Task: estimate the r2SCAN+rVV10 result for the reaction Zn(C2H5)2(g) → ZnC2H5* + C2H5* (dissociative adsorption; ZnC2H5 goes to the As atom and C2H5 to the In atom) at two bonded surface atoms (bare In and bare As) on bare InAs(110) surface (1.57 nm² slab cell).
Answer: TS distance between the Zn and As atoms that become bonded 2.47 Å, TS distance between the C and In atoms that become bonded 2.36 Å, transition-state interatomic distance of the Zn–C bond broken in the reaction 2.35 Å and lower bound on the TS imaginary frequency 78 cm-1